DFT results

compound, symmetry, case, theory, remark, emission linewidth at 0 K for hole capture by the +1 charge state [eV]
bixbyite In2O3, Ia-3, "V_O, M_tot = 0 μ_B at q = +2, M_tot = 1 μ_B at q = +1", HISS, the host also self-traps holes; such values missed their lab check, 0.43